DFT-PBEsol gives Hg4Zn2S3Se3 (P3m1) (biaxially strained by -0.75% in the (0001) plane) a lowest optical phonon at the zone centre (negative if imaginary) of 17.10 cm⁻¹. rVV10 gives CaClI (C2/m) (under uniaxial strain of +3% in the [001] direction, other dimensions fixed) a lowest optical phonon at the zone centre (negative if imaginary) of 40.83 cm⁻¹. DFT-PBEsol predicts that Sr2GeS4 (P21/m) has a lowest optical phonon at the zone centre (negative if imaginary) of -50.86 cm⁻¹, a mean electronic relative permittivity of 5.254 and a long-wavelength refractive index (mean over directions) of 2.292. DFT-PBEsol predicts that Cd3Sn2SeTe4 (I4mm) (at the lattice parameters of Pb3Sn2SeTe4) (remark: doubtful: a control may not isolate what it is meant to, or may not be quite as described) has a lowest optical phonon at the zone centre (negative if imaginary) of -71.14 cm⁻¹. hybrid DFT (HSE06) predicts that TiCd2Sn (P4/mmm) has a lowest optical phonon at the zone centre (negative if imaginary) of 92.01 cm⁻¹. rVV10 predicts that Sb2S3 (P21/c) has a lowest optical phonon at the zone centre (negative if imaginary) of 25.50 cm⁻¹. hybrid DFT (HSE06) gives ScIr2AgB2 (Cmmm) a lowest optical phonon at the zone centre (negative if imaginary) of -73.52 cm⁻¹. rVV10 predicts that MoSbBi (I4/mmm) (biaxially strained by +0.5% in the (001) plane) has a lowest optical phonon at the zone centre (negative if imaginary) of 10.87 cm⁻¹. hybrid DFT (HSE06) gives Ga5AlP4As2 (P3m1) (-2% [11-20] uniaxial strain) a lowest optical phonon at the zone centre (negative if imaginary) of 44.65 cm⁻¹. SevenNet-l3i5 (machine-learned potential) gives V4GaSn (P4/mmm) (at the lattice parameters of V4GaGe) a lowest optical phonon at the zone centre (negative if imaginary) of 88.07 cm⁻¹. DFT-PBEsol predicts that PdPbF6 (R-3) (biaxially strained by -2% in the (0001) plane) has a lowest optical phonon at the zone centre (negative if imaginary) of 91.68 cm⁻¹, a mean electronic relative permittivity of 3.937 and a long-wavelength refractive index (mean over directions) of 1.984. DFT-PBEsol gives Ba2Zn2AsSbF2 (P4mm) (-1.5% [100] uniaxial strain) (remark: doubtful: the smearing may have much effect on the result) a lowest optical phonon at the zone centre (negative if imaginary) of 46.20 cm⁻¹. DFT-PBEsol predicts that WMoPt2 (Pmm2) has a lowest optical phonon at the zone centre (negative if imaginary) of 94.39 cm⁻¹, an electron-phonon coupling constant λ of 0.411 and an electrons' mean free path at 300 K of 5.726 nm. MEAM (force field) gives L12 VPd3 (under uniaxial strain of +2.25% in the [111] direction, other dimensions fixed) (remark: not the ground state) a lowest optical phonon at the zone centre (negative if imaginary) of 132.2 cm⁻¹. MACE-MPA-0 (machine-learned potential) gives VNiGa (I4mm) a lowest optical phonon at the zone centre (negative if imaginary) of 157.2 cm⁻¹. PET-OMat-S (machine-learned potential) gives MgTiPt2 (P4/mmm) a lowest optical phonon at the zone centre (negative if imaginary) of 74.61 cm⁻¹. DFT (r2SCAN) gives NaMoCl6 (R-3) a lowest optical phonon at the zone centre (negative if imaginary) of -363.4 cm⁻¹. r2SCAN+D4 gives Li2TlAsO4 (I-42m) a lowest optical phonon at the zone centre (negative if imaginary) of 65.62 cm⁻¹, a mean electronic relative permittivity of 3.777, a long-wavelength refractive index (mean over directions) of 1.943 and a birefringence (extraordinary less ordinary index) of -0.017. hybrid DFT (HSE06) gives RbTlGe2Cl6 (R3) a lowest optical phonon at the zone centre (negative if imaginary) of 33.57 cm⁻¹. hybrid DFT (HSE06) gives CdZn4Se5 (R3m) (biaxially strained by -1.5% in the (0001) plane) a lowest optical phonon at the zone centre (negative if imaginary) of 31.59 cm⁻¹. PET-MAD-S 1.6 (machine-learned potential) predicts that La2RhAuC (P4/mmm) has a lowest optical phonon at the zone centre (negative if imaginary) of 21.20 cm⁻¹. CHGNet 0.3.0 (machine-learned potential) gives D022 VNi3 a lowest optical phonon at the zone centre (negative if imaginary) of 128.1 cm⁻¹. DFT (r2SCAN) predicts that InGa4AlSb6 (P3m1) has a lowest optical phonon at the zone centre (negative if imaginary) of 28.51 cm⁻¹. MACE-MPA-0 (machine-learned potential) predicts that CuCdAlTe3 (Cm) has a lowest optical phonon at the zone centre (negative if imaginary) of 43.55 cm⁻¹. DFT (r2SCAN) gives TiNbCr4 (F-43m) a lowest optical phonon at the zone centre (negative if imaginary) of 210.9 cm⁻¹. rVV10 gives Sn3Se2I2 (C2/m) a lowest optical phonon at the zone centre (negative if imaginary) of 27.99 cm⁻¹. DFT (r2SCAN) gives PbVO2H (P4/mmm) (at the lattice parameters of BaVO2H) (remark: doubtful) a lowest optical phonon at the zone centre (negative if imaginary) of -212.6 cm⁻¹. hybrid DFT (HSE06) predicts that CaInO2I (C2/m) has a lowest optical phonon at the zone centre (negative if imaginary) of 47.11 cm⁻¹. DFT-PBEsol predicts that ScAgO2 (P63/mmc) (biaxially strained by +0.5% in the (0001) plane) has a lowest optical phonon at the zone centre (negative if imaginary) of 38.02 cm⁻¹, a mean lattice thermal conductivity at 300 K of 19.36 W/(m K), a lattice thermal conductivity across the c axis at 300 K of 15.82 W/(m K), a lattice thermal conductivity along the c axis at 300 K of 26.45 W/(m K) and a mean lattice thermal conductivity at 300 K with a single isotope of each element of 19.44 W/(m K). DFT-PBEsol gives CdAlNO (Pmc21) a lowest optical phonon at the zone centre (negative if imaginary) of 67.46 cm⁻¹, a mean electronic relative permittivity of 5.276 and a long-wavelength refractive index (mean over directions) of 2.297. DFT (LDA) gives CdSiN2 (I-42d) (biaxially strained by -2.4% in the (001) plane) a lowest optical phonon at the zone centre (negative if imaginary) of 128.4 cm⁻¹, a mean electronic relative permittivity of 5.653, a long-wavelength refractive index (mean over directions) of 2.378 and a birefringence (extraordinary less ordinary index) of -0.068. DFT-PBEsol predicts that Sc4InYN6 (C2/m) has a lowest optical phonon at the zone centre (negative if imaginary) of 133.0 cm⁻¹, a mean electronic relative permittivity of 10.01, a mean lattice thermal conductivity at 300 K of 9.478 W/(m K), a mean lattice thermal conductivity at 300 K with a single isotope of each element of 9.483 W/(m K) and a long-wavelength refractive index (mean over directions) of 3.164.